initially clean NiAl(110) after adsorption of 1.1 O atoms per nm², 0.92 nm² cell
functional: r2SCAN+rVV10
remark: from a provisional projection
mean O-Ni ICOHP (added O bonded to 2 Al and 1 Ni): -1.83 eV
mean O-Ni bond order ICOBI (added O bonded to 2 Al and 1 Ni): 0.25
mean O-Al ICOHP (added O bonded to 2 Al and 1 Ni): -5.95 eV
mean O-Al bond order ICOBI (added O bonded to 2 Al and 1 Ni): 0.60